formula  symmetry  system  theory  perpendicular strain ε⊥ along the (0001) normal [%]
Ga2TeSe  P63mc  +0.8% biaxial strain in the (0001) plane  r2SCAN+D3(BJ)  -0.410